Calculated properties

HSE06 ΔSCF on r2SCAN+rVV10 geometries run on (0001) face of beta-Si₃N₄ with surface densities of 6.0 nm⁻² F and 6.0 nm⁻² NH, Hf atom (bonded to 4 F, and to F of the surface) of intact adsorbed HfF4, at a coverage of 0.67/nm² (remark: not checked against measurements; less sure for a transition metal in a compound) finished: Hf 4f7/2 core-level shift with respect to Hf bound to 4 F atoms in gaseous HfF₄ = -1.44 eV
LAK on r2SCAN geometries run on amorphous indium gallium oxide with an atomic In:Ga ratio of 1:2, O atom (bonded to 1 In and 2 Ga; 1.77 Å from the defect) at interstitial H (charge +1; as a hydroxyl; nearest metals Ga at 2.5 Å, In at 2.6 Å, Ga at 2.6 Å, In at 2.7 Å and In at 2.9 Å) (remark: such values missed their lab check; a learned potential made the glass) finished: C_Q(¹⁷O) = 4.63 MHz
hybrid DFT (HSE06) run on monoclinic zirconium oxide, Cr incorporated on the Zr sublattice (Cr_Zr), charge -1, spin 3/2, about C1 symmetry, nucleus: O with 1 Cr at 2.09 Å and 3 Zr at 2.15 to 2.26 Å, 2.09 Å from the atom with the most spin finished: isotropic hyperfine interaction with the oxygen-17 nucleus = 2.30 MHz, uniaxial hyperfine constant b of the oxygen-17 nucleus (A∥ = a + 2b) = 0.80 MHz, ¹⁷O quadrupole coupling constant = -1.85 MHz, asymmetry parameter of the electric-field-gradient (EFG) tensor = 0.30, integrated spin magnetization in the atom's Voronoi volume = 0.006 electrons, s-orbital spin population in the atom's PAW sphere = -0.001 electrons
optB88-vdW//rev-vdW-DF2 run on dissociation of adsorbed Rh(CF₃C(O)CC(CF₃)O) into Rh* and CF₃C(O)CC(CF₃)O* on Rh(100) (remark: the same calculation in rev-vdW-DF2 missed its lab check; a bond is so stretched that an adsorbate may be little more than its pieces; a ligand is bound by another atom than usual) finished: Ea from the adsorbed reactant = 0.68 eV
r2SCAN with HSE06 band edges run on Zn4SeS3 in P-43m, Cl on S's site, an ordered alloy (remark: this method missed its lab check) finished: q_max (stable charge states) = 1 e, lowest stable charge state = -1 e
TASK run on As dangling bond (backed by one Al, one Ga and one In) with added O near the interface of Al₂O₃ on As-terminated In₀.₅Ga₀.₅As(001), depth 0.8 Å in In₀.₅Ga₀.₅As from interface 2, between its lower As-terminated (001) face and Al₂O₃ (remark: one site in one model; one charge is only metastable; a lower structure may be missing; the passivant also bonds to other atoms; the same calculation in HSE06 missed its lab check) finished: thermodynamic charge transition level ε(0/-1) referenced to the In₀.₅Ga₀.₅As valence band maximum = -0.09 eV
rev-vdW-DF2 run on CH₃C(C)CH(a) → CH₃CCH(a) + C(a), RuAl(110), Al/Ru termination finished: d(C–C) at the saddle point for the bond being cleaved = 2.00 Å, absolute value of the transition-state imaginary frequency, frozen slab = 350 cm⁻¹, net charge on the adsorbate at the saddle point (Bader partitioning) = -1.61 e, ZPE correction to the forward barrier = -0.07 eV
binary-encounter-Bethe (BEB) theory on G0W0 levels//ωB97X-D3(BJ) run on gaseous MoO3, name: molybdenum trioxide (remark: not checked against measurements) finished: electron-impact TICS at 12 eV = 0.0636 Å², electron-impact TICS at 15 eV = 0.864 Å², electron-impact TICS at 20 eV = 2.85 Å², electron-impact TICS at 30 eV = 5.58 Å², electron-impact TICS at 50 eV = 8.15 Å², electron-impact TICS at 70 eV = 9.06 Å²
DFT (r2SCAN) run on a-InGaZnO (In:Ga:Zn = 10:1:1), H atom (of a hydroxyl; nearest O at 0.976 and 2.02 Å; its O has In at 2.20 Å (which has 4 O), Zn at 2.30 Å (5 O), In at 2.37 Å (6 O)) at interstitial H (charge -1; as a hydroxyl; nearest metals Ga at 2.7 Å, Zn at 2.7 Å, In at 2.8 Å, In at 3.0 Å and In at 3.2 Å) (remark: such values missed their lab check, which had only other elements; a learned potential made the glass; it may ionize in a larger cell; metals trap two of the electrons, and in HSE06 such forms are almost never as stable as charge +1; includes a lasting rearrangement of the glass) finished: electric quadrupole coupling constant C_Q of the ²H nucleus = 0.265 MHz, EFG tensor asymmetry = 0.02
DFT (r2SCAN) run on amorphous Ga₂O₃, O atom (bonded to 3 Ga; 3.19 Å from the defect) at an O vacancy holding one H (charge +1; as H on metal; the missing O was bonded to 3 Ga; nearest metals Ga at 1.7 Å, Ga at 1.9 Å, Ga at 2.3 Å, Ga at 3.0 Å and Ga at 3.7 Å) (remark: not checked against measurements; a learned potential made the glass; without the cell's charged background, about 0.2 eV higher per unit of positive charge; with the core hole its sign may differ) finished: initial-state oxygen 1s core-electron binding energy minus its mean value in the film without defects = 0.30 eV, defect-induced initial-state shift in the O 1s binding energy of the same atom = 0.11 eV
PBEsol ΔSCF on HSE06 geometries run on Al₀.₂₅Ga₀.₇₅N grown pseudomorphically on GaN(0001), Al atom (bonded to 1 H at 1.76 Å and 4 N at 1.93 to 2.00 Å; bonded to the added H; 1.6 Å into the Al0.25Ga0.75N from the interface at the Ga face (0001) of GaN) at interstitial H (charge -1; 2.3 Å into the Al0.25Ga0.75N from the interface at the Ga face (0001) of GaN) in a stack (remark: atoms' shifts narrowly missed their lab check; one small model of the interface; the alloy is an ordered stand-in; the frozen core made Al's shifts 12% off in test molecules) finished: defect-induced shift in the Al 2p binding energy of the same atom = -0.62 eV, initial-state component of the Al 2p CLS vs. the same atom in the defect-free cell = -0.53 eV, final-state term of ΔEB(Al 2p) relative to the same atom in the defect-free model = -0.09 eV
DFT (r2SCAN) run on amorphous In-Ga-Zn oxide (In:Ga:Zn = 3:2:1), O atom (neighbours Ga at 1.93 Å (which has 4 O), In at 2.18 Å (6 O), In at 2.26 Å (4 O), In at 2.27 Å (6 O); 2.56 Å from the defect) at an O vacancy (charge 0; the missing O was bonded to 2 In and 1 Ga; nearest metals In at 1.5 Å, In at 1.8 Å, Ga at 2.2 Å, In at 3.6 Å and Ga at 3.7 Å) (remark: such values missed their lab check; a learned potential made the glass; the structure isn't a minimum in HSE06) finished: C_Q(¹⁷O) = -3.64 MHz, EFG tensor asymmetry = 0.81
r2SCAN on HSE06 geometries run on alpha-Al2O3 in R-3c, Zn on Al's site next to Zr on Al's site, charge +1, spin 1/2, about C1 symmetry, nucleus: O with 4 Al at 1.88 to 2.04 Å, 2.42 Å from the atom with the most spin (remark: in a test radical the isotropic part was over 25% off the all-electron value) finished: isotropic hyperfine interaction with the oxygen-17 nucleus = -33.5 MHz, uniaxial hyperfine constant b of the oxygen-17 nucleus (A∥ = a + 2b) = -32.8 MHz
DFT (r2SCAN) run on DB_In (back bonds to 2 P + 1 O) near the HfO₂/InP interface on the In-terminated (001) face of InP, in the InP layer, 1.0 Å from its lower cation-terminated (001) boundary with HfO₂ (interface 2) (remark: one site in one model; the carrier is trapped on other atoms nearby; a charge may be bound only by the small cell; the same calculation in HSE06 failed its lab check on Si and SiC) finished: effective correlation energy U_eff at charge state 0 = -0.02 eV
PBEsol on r2SCAN geometries run on Nb in Im-3m, Sc migration by the vacancy mechanism, on Nb's site, paired with a vacancy of Nb (remark: not checked against measurements) finished: barrier to long-range 3D migration = 0.69 eV, highest saddle-point energy for solute jumps, relative to the most stable solute–vacancy pair = 0.25 eV, vacancy–solute binding energy, positive for attraction = 0.51 eV
B3LYP-D4/C-PCM with no outer waters run on [Pt(NH₂OH)₂(H₂O)₂]²⁺ dissolved in water, square planar, singlet, ligand bound by 2 amine N, protonated at O on N ×2; ligand, in any protonation state: hydroxylamine finished: harmonic wavenumber of the highest-frequency mode = 3767 cm⁻¹